optB88-vdW predicts that Sn₂Pt₃SeS₉ (Cm, no. 8) (remark: doubtful) has a hole effective mass m_h* harmonically averaged over directions of 1.133 m₀.